First-principles data

compound, space group, case, method, remark, surface energy [J/m^2]
Sr2ZnGa2, C2/m, "(010) surface, 4.7 Å film", MACE-MPA-0 (machine-learned potential), -, 0.55
(10-11) α-quartz GeO2 surface, -, slab thickness = 3.4 Å, AM05, doubtful: it includes the strain energy of another functional's geometry, 1.12
(001) CuSr2P2O8 surface, C2/m, slab thickness = 12.6 Å, r2SCAN, not the ground state, 0.43
La5IrGa2, Pbam, "(010) surface, 6.0 Å film", PBEsol, -, 0.88
(110) Cu2Ag3Au2 surface, Cmmm, slab thickness = 12.0 Å, HSE03, doubtful: it includes the strain energy of another functional's geometry, 1.00
(11-20) KPF6 surface, R-3, slab thickness = 7.3 Å, PBEsol, -, 0.07
(010) Al7Co2Fe2 surface, C2/m, slab thickness = 3.7 Å, HSE06, doubtful: it includes the strain energy of another functional's geometry, 1.95
(110) InCo2Ta surface, Fm-3m, slab thickness = 4.3 Å, SevenNet-0 (machine-learned potential), -, 1.42
(010) NiZr2S4 surface, Cm, slab thickness = 9.1 Å, SG4, doubtful: it includes the strain energy of another functional's geometry, 1.00
Nb3W3Mo2, Immm, "(010) surface, 9.0 Å film", r²SCAN+D3(BJ)-ATM, -, 3.21
(11-20) Ni2IrLa surface, R3m, slab thickness = 4.2 Å, HISS+SOC, doubtful: it includes the strain energy of another functional's geometry, 1.71
(001) AlSiP3 surface, Pnma, slab thickness = 12.1 Å, HSE06, -, 0.74
(100) InCaO2Cl surface, C2/m, slab thickness = 5.4 Å, r2SCAN, -, 0.81
La6Te3SeS2, C2/m, "(010) surface, 6.4 Å film", r2SCAN, -, 0.89
(110) Rh3TaTi2 surface, P4/mmm, slab thickness = 4.1 Å, MACE-MPA-0 (machine-learned potential), -, 2.08
(110) Al4Ni3Ru surface, P4/mmm, slab thickness = 6.2 Å, HSE06, doubtful: it includes the strain energy of another functional's geometry, 1.93
Zr4ZnInC2, P-6m2, "(11-20) surface, 5.0 Å film", PET-OMat-S (machine-learned potential), -, 1.80
(100) RbHS surface, Cmcm, slab thickness = 9.8 Å, PET-OMAD-S (machine-learned potential), -, 0.18
(100) AgAuPd surface, C2, slab thickness = 4.6 Å, PET-MAD-S 1.6 (machine-learned potential), -, 1.10
(001) Cu6Au5Pt surface, Immm, slab thickness = 11.8 Å, HSE06, doubtful: it includes the strain energy of another functional's geometry, 1.21
(001) Al6Rh5Ru surface, Immm, slab thickness = 12.6 Å, HSE06, doubtful: it includes the strain energy of another functional's geometry, 2.31
Nb3As2P, Imm2, "(010) surface, 5.1 Å film", r2SCAN, -, 2.66
(001) Pd2Co surface, Immm, slab thickness = 12.1 Å, EAM (force field), -, 1.88
(11-20) LaCaPTe surface, R3m, slab thickness = 19.5 Å, HSE12, doubtful: it includes the strain energy of another functional's geometry, 0.92
TaNb2Ru5, Pbam, "(100) surface, 13.5 Å film", HSE06, doubtful: it includes the strain energy of another functional's geometry, 3.16
(100) Pd2Pt4Nb surface, C2/m, slab thickness = 8.7 Å, HSE12, doubtful: it includes the strain energy of another functional's geometry, 1.98
CoAs2O6, P-31m, "(10-11) surface, 9.1 Å film", PBEsol+SOC, not the ground state; doubtful: it includes the strain energy of another functional's geometry, 0.95
(001) PdSr2 surface, Pnma, slab thickness = 19.3 Å, PBEsol, -, 0.49
(110) Ir5MoTi4 surface, P4/mmm, slab thickness = 8.1 Å, r²SCAN+SOC, doubtful: it includes the strain energy of another functional's geometry, 2.56
(110) MnK2H6 surface, Fm-3m, slab thickness = 5.7 Å, LDA, doubtful: it includes the strain energy of another functional's geometry, 0.25
(11-20) AlInAg6 surface, R-3, slab thickness = 7.6 Å, HSE06, doubtful: it includes the strain energy of another functional's geometry, 0.80
(11-20) AlGa3N2P2 surface, R3m, slab thickness = 3.5 Å, LDA, doubtful: it includes the strain energy of another functional's geometry, 0.60